{"formula": "Ga2MnF6", "sg": "C2/c", "xc": "HSE06", "sizes of the largest moments within atomic spheres (Mn) [μB]": 4.27}
{"formula": "AuZr3Hf3Sb2", "sg": "P-62m", "xc": "r²SCAN", "mean Bader charge (Hf) [e]": 1.09, "mean Bader charge (Zr) [e]": 1.03, "mean Bader charge (Au) [e]": -2.59, "mean Bader charge (Sb) [e]": -1.88}
{"formula": "ZnCuNiHf", "sg": "F-43m", "xc": "r²SCAN", "interband ε2 (3 eV)": 8.7, "interband ε2 (5 eV)": 14}
{"formula": "Zn5Ba2Ge", "sg": "Cmcm", "xc": "r²SCAN", "mean Bader basin volume (Ba) [Å³]": 26.5, "mean Bader basin volume (Zn) [Å³]": 20.8, "mean Bader basin volume (Ge) [Å³]": 31.3}
{"formula": "Ni6SiAs", "sg": "P4/mmm", "xc": "r²SCAN", "permittivity at 633 nm (ε1)": -14, "permittivity at 633 nm (ε2)": 29}
{"formula": "Ag3GdTe3", "sg": "R-3", "xc": "r²SCAN+rVV10", "nearest neighbours (Ag–Te) [Å]": 2.79, "nearest neighbours (Gd–Te) [Å]": 3.11}
{"formula": "Al2Au5Y", "sg": "Immm", "xc": "r²SCAN", "mean Bader charge (Y) [e]": 1.86, "mean Bader charge (Au) [e]": -1.12, "mean Bader charge (Al) [e]": 1.88}
{"formula": "Hf3Zn3Al", "sg": "Imm2", "xc": "r²SCAN", "unscreened plasma energy of free electrons [eV]": 3.85, "least unscreened plasma energy over polarisations [eV]": 2.19, "lowest plasmon [eV]": 16.33, "sunlight absorbed by an opaque piece [%]": 46, "daylight through a 10 nm film [%]": 31, "width of hyperbolic range [eV]": 0.00}